the gas-phase reaction Hf(OMe)3(OEt) → Hf(OMe)3 + OEt was studied in PBE0-D3(BJ), where its d(Hf-O) to the leaving ligand in the reactant equals 1.916 angstrom, its summed Wiberg-Mayer bond order to the departing ligand equals 0.97, its relaxed stretching force constant of the bond being broken equals 399 N/m, its q_Bader(leaving ligand) in the reactant equals -0.67 e and its bond snapping energy (electronic, unrelaxed fragments) equals 506 kJ mol⁻¹. the gas-phase reaction Hf(NMe2)2(OH)2 → Hf(NMe2)2(OH) + OH was studied in PBE0-D3(BJ), where its d(Hf-O) to the leaving ligand in the reactant equals 1.936 angstrom, its summed Wiberg-Mayer bond order to the departing ligand equals 0.99, its relaxed stretching force constant of the bond being broken equals 316 N/m, its q_Bader(leaving ligand) in the reactant equals -0.69 e and its bond snapping energy (electronic, unrelaxed fragments) equals 565 kJ mol⁻¹.